Computed values

Compound	Symmetry	experimental value	Theory	Result
orthorhombic Ru2Si3	-	band gap 1.08 eV (orthorhombic, single crystal, from intrinsic-region resistivity, electrical resistivity)	r2SCANh	theoretical band-gap energy 1.10 eV
MgSb2Te4	#166	-	r²SCAN	bulk modulus B_0 23 GPa